Calculated properties

Calculations on oxygen vacancy (V_O) in a-InGaZnO4 (168-atom sample no. 6) with r2SCAN + transition-state theory (remark: a learned potential made the glass; not checked against measurements) yield a base-10 logarithm of the defect diffusivity in cm²/s at 100 °C in the +2 charge state of -18.6, a base-10 logarithm of the defect diffusivity in cm²/s at 200 °C in the +2 charge state of -14.9, a base-10 logarithm of the defect diffusivity in cm²/s at 300 °C in the +2 charge state of -12.6 and a base-10 logarithm of the defect diffusivity in cm²/s at 400 °C in the +2 charge state of -11.1.